First-principles data

Crystal; Functional; Remark; Result
glassy HfO2-SiO2-Al2O3 (molar ratio 67.7:26.5:5.8); r²SCAN with HSE06's shift; a learned potential made the glass; "calculated E_g (Tauc) 5.82 eV; n (λ = 633 nm) 1.913"
glassy In2O3-ZnO-SnO2-Ga2O3 (molar ratio 29.9:41.7:19.4:9); r²SCAN with HSE06's shift; a learned potential made the glass; n (λ = 633 nm) 2.069
glassy B2O3-Al2O3-SiO2 (molar ratio 39.2:20.8:40); r²SCAN with HSE06's shift; a learned potential made the glass; "calculated E_g (Tauc) 7.19 eV; n (λ = 633 nm) 1.513"
glassy Se60As26Ga14; r²SCAN with HSE06's shift; "a learned potential made the glass; this method failed a lab check: Tauc gap, between like materials"; calculated E_g (Tauc) 1.49 eV
amorphous Fe69Ni21Nb10; r2SCAN; a learned potential made the glass; "density 8.073 g/cm³; ⟨CN⟩ 12.6; average bond length 2.612 Å; per-atom formation energy 0.0866 eV/atom"
glassy SnO2-Al2O3-In2O3-SiO2 (molar ratio 49.7:15.3:12.1:22.9); r2SCAN; a learned potential made the glass; dielectric constant κ (static) 11.7
glassy In2O3-ZnO-ZrO2 (molar ratio 30.7:39.2:30.1); r²SCAN with HSE06's shift; a learned potential made the glass; n (λ = 633 nm) 2.095
amorphous Ge22Si9Te69; HSE06; a learned potential made the glass; calculated gap without tail states 1.37 eV
glassy TiO2-HfO2-SrO-Ta2O5 (molar ratio 50.8:32.1:13.5:3.6); r2SCAN; a learned potential made the glass; dielectric constant κ (static) 21.0
glassy Te79Si21; r²SCAN with HSE06's shift; a learned potential made the glass; n (λ = 1550 nm) 3.584
glassy Al0.66Si0.34O1.3N0.25; r²SCAN+rVV10; a learned potential made the glass; "density 2.937 g/cm³; Young's modulus E 146 GPa; mean coordination of the cations 4.32; average bond length 1.775 Å; per-atom formation energy -2.76 eV/atom"
glassy Si57N20H16O7 (density 2.303 g/cm³); r²SCAN with HSE06's shift; "a learned potential made the glass; this method failed a lab check: refractive index"; n (λ = 633 nm) 3.016